DFT results

F trapped at a vacancy of Al in Ni2Al3 (P-3m1) (most stable of the nonequivalent Al vacancy sites, F neighboring 2 Al, one Ni displaced from its regular site to a lattice site of Al) was studied in r2SCAN meta-GGA, where its shortest F-Al distance equals 1.77 Å and its distance of F from the nearest ideal Ni site (a vacated one) equals 1.10 Å.